Computed values

[the Bethe-Salpeter equation for an X-ray absorption spectrum (on r2SCAN's bands)] ZnGa2GeN4 (space group I-42m): cross-section at the first peak of the N K edge by the Bethe-Salpeter equation = 3.19 Mb
[DFT-r2SCAN] SrLaMnNbO6 (space group Pc): shear modulus = 64 GPa, Young's modulus = 167 GPa
[DFT-HSE06] Tl2SrSe2 (space group R-3m, #166): calculated least direct gap = 1.83 eV
[DFT-r2SCAN] Ta2CrB2 (space group P4/mbm, #127), (3 0 1)-oriented surface, non-spin-polarized: surface energy = 3.89 J/m2
[DFT-r2SCAN] Hf2TiN (space group Immm), (105) surface: surface energy = 2.14 J/m2
[Boltzmann equation in PET-MAD, on a structure that the potential relaxed and DFT didn't] BeAl2O4 (space group Pnma), temperature: 300: share of the lattice thermal conductivity that is tunnelling between modes at 300 K by the Boltzmann equation in a learned potential = 2.70 %, share of the heat-carrying phonons' scattering that is by four-phonon collisions at 300 K by the Boltzmann equation in a learned potential = 3.0 %, free path beyond which half of the heat is carried at 300 K by the Boltzmann equation in a learned potential = 42.1 nm, lattice thermal conductivity along a at 300 K by the Boltzmann equation in a learned potential = 19.00 W/(m K), lattice thermal conductivity along b at 300 K by the Boltzmann equation in a learned potential = 29.11 W/(m K), lattice thermal conductivity along c at 300 K by the Boltzmann equation in a learned potential = 30.95 W/(m K); vs measured: thermal conductivity 23 W/(m K) (single crystal, undoped), thermal conductivity 0.23 W/(cm K) (olivine, single crystal)
[r2SCAN+rVV10] Dy5SnSe4 (space group I4/m, #87): shear modulus = 45 GPa, Young's modulus = 114 GPa
[r2SCAN+rVV10] PbTe3 (space group P21/m): energy of formation = -0.15 eV/atom